Computed values

compound, system, functional, remark, NQCC C_Q for ¹⁷O [MHz], η (EFG)
a-InGaZnO4 model prepared by cooling at 270 K/ps, "O atom (bonded to 3 In and 1 Zn; 3.56 Å from the defect) at interstitial H (charge -1; as a hydroxyl; nearest metals In at 2.7 Å, In at 2.8 Å, Ga at 3.2 Å, In at 3.5 Å and Zn at 3.5 Å)", r²SCAN, "such values missed their lab check; a learned potential made the glass; it may ionize in a larger cell; metals trap two of the electrons, and in HSE06 such forms are almost never as stable as charge +1", -2.18, 0.27